{"compound": "amorphous 89SiO2–11BaO (mol%)", "method": "r2SCAN+rVV10", "remark": "a learned potential made the glass", "density [g/cm3]": 2.68}
{"compound": "amorphous Ge33Ga17Se50", "method": "r2SCAN+rVV10", "remark": "a learned potential made the glass", "density [g/cm3]": 4.897, "tensile modulus [GPa]": 40.534, "mean coordination": 3.187, "average bond length d_avg [Å]": 2.487, "energy of formation from the elements [eV/atom]": -0.290}
{"compound": "amorphous 65.9HfO2–19.8Al2O3–14.4SiO2 (mol%)", "method": "r2SCAN+rVV10", "remark": "a learned potential made the glass", "density [g/cm3]": 6.790, "tensile modulus [GPa]": 132.766, "average cation CN": 5.413, "average bond length d_avg [Å]": 1.976, "energy of formation from the elements [eV/atom]": -3.451}
{"compound": "amorphous 73Ta2O5–27Al2O3 (mol%)", "method": "r2SCAN+rVV10", "remark": "a learned potential made the glass", "density [g/cm3]": 6.73}
{"compound": "amorphous Al64P25B11 oxide", "method": "r2SCAN+rVV10", "remark": "a learned potential made the glass", "density [g/cm3]": 2.80}
{"compound": "amorphous Co51Fe29P20", "method": "r²SCAN", "remark": "a learned potential made the glass", "density [g/cm3]": 7.76}
{"compound": "Ni76P24 glass", "method": "r²SCAN", "remark": "a learned potential made the glass", "density [g/cm3]": 7.989, "mean coordination": 11.647, "average bond length d_avg [Å]": 2.452, "energy of formation from the elements [eV/atom]": -0.338}
{"compound": "amorphous Co60Hf19Nb16Si5", "method": "r²SCAN", "remark": "a learned potential made the glass", "density [g/cm3]": 10.3}
{"compound": "Ni60Nb40 glass", "method": "r²SCAN", "remark": "a learned potential made the glass", "density [g/cm3]": 8.89}
{"compound": "amorphous Ag19Si7Te74", "method": "r2SCAN+rVV10", "remark": "a learned potential made the glass", "density [g/cm3]": 6.145, "tensile modulus [GPa]": 27.592, "mean coordination": 3.433, "average bond length d_avg [Å]": 2.809, "energy of formation from the elements [eV/atom]": 0.050}
{"compound": "amorphous 81.7ZrO2–11.2Nb2O5–7.1La2O3 (mol%)", "method": "r2SCAN+rVV10", "remark": "a learned potential made the glass", "density [g/cm3]": 5.498, "tensile modulus [GPa]": 119.875, "average cation CN": 6.472, "average bond length d_avg [Å]": 2.157, "energy of formation from the elements [eV/atom]": -3.527}
{"compound": "amorphous Ge46Se27Te27", "method": "r2SCAN+rVV10", "remark": "a learned potential made the glass", "density [g/cm3]": 5.124, "tensile modulus [GPa]": 26.447, "mean coordination": 2.907, "average bond length d_avg [Å]": 2.600, "energy of formation from the elements [eV/atom]": -0.036}